{"compound": "InGa6As5Sb2", "space_group": "No. 44", "system": "pressurized to 3 GPa", "method": "r²SCAN", "theoretical min. direct gap [eV]": 0.411}
{"compound": "CuRh2Pt", "space_group": "I4/mmm", "system": "on the lattice of IrRh2Pt", "method": "r²SCAN+SOC", "mean density of states in a window of roughly ±0.2 eV centred on E_F [states/eV per atom]": 1.086, "⟨v_F⟩ [10⁵ m/s]": 2.468}